Calculated properties

thermal ALD of Ru on Ru(0001) from Ru(Me-amd)2(CO)2, then HI, then H2, doses: 10 Pa for 2 s then 100 Pa for 10 s then 100 Pa for 10 s, with 5 s purges, Me-amd: N,N'-dimethylacetamidinate by a mean-field microkinetic model on optB88-vdW//rev-vdW-DF2 (worse than guessing on published processes) (remark: this model missed its lab check; the model has no sink for the precursor's carbon, so any that stays limits growth; self-limited growth, with solid C favoured) → net Ru gain per ALD cycle at a substrate temperature of 200 °C 0.46 atoms/nm², net Ru gain per ALD cycle at a substrate temperature of 300 °C 1.6 atoms/nm², net Ru gain per ALD cycle at a substrate temperature of 400 °C 2.1 atoms/nm²
indium- and chlorine-doped TiO$_2$ anatase (1 In in place of titanium and 1 Cl in place of oxygen in 8 formula units), lowest arrangement found, stress-free, space group P1, the ideal anatase cell's axes a ≤ b by DFT (LDA) (remark: the same calculation in r2SCAN+rVV10 missed its lab check; functionals give different forms of the anatase cell; functionals disagree on how polar it is; the cell is polar, so this may be a frozen ferroelectric's response; one mode may be slightly unstable) → polar soft-mode frequency ω$_{SM}$ along a 65 cm-1, soft TO mode frequency for E ∥ b 54 cm-1, soft-mode frequency along the c axis 221 cm-1, fractional soft-mode contribution to ε$_{ion}$ along a 0.12, relative contribution of the soft mode to the lattice dielectric constant along b 0.19, ratio of the soft-mode dielectric strength to the ionic permittivity along c 0.21
CHCCCH adsorbed on Mo(321) by rev-vdW-DF2 → ΔE$_{ZPE}$,ads 0.02 eV, Bader net charge Q$_{ads}$ -1.93 e, Δφ on adsorption at 1.11 nm² per adsorbate -0.15 eV, highest harmonic vibrational frequency of the adsorbate 3048 cm-1
alpha-quartz SiO$_2$, silicon-site silver by DFT-r2SCAN (remark: the spin is unsure) → Ag local moment for q = 0 (PAW sphere) 0.20 μB, Ag local moment for q = -2 (PAW sphere) 0.49 μB